Calculated properties

compound & method & remark & result \\
\hline
In0.25Ga0.75As/In0.75Ga0.25As on InP(001) & HSE06 with spin–orbit coupling & - & electron barrier from the first layer into the second -0.182 eV; hole barrier from the first layer into the second 0.0219 eV; calculated first layer's gap 0.609 eV; calculated second layer's gap 0.448 eV \\
Fm-3m Pt(111) on I41/amd ScVO4(101), fit 2 & r²SCAN+rVV10 with HSE06 band edges & this method failed a lab check: a barrier's change between two metals on one substrate & electron barrier 1.42 eV; hole barrier 2.72 eV \\
GaAs0.3125Sb0.6875/In0.6875Al0.3125As on InAs(001) & HSE06 with spin–orbit coupling & - & electron barrier from the first layer into the second -0.167 eV; hole barrier from the first layer into the second 0.564 eV; calculated first layer's gap 0.353 eV; calculated second layer's gap 0.749 eV \\
PtSeTe/BiITe vdW heterojunction & HSE06 with r²SCAN's spin-orbit shift & - & calculated lower sheet's gap 1.17 eV; calculated upper sheet's gap 1.13 eV \\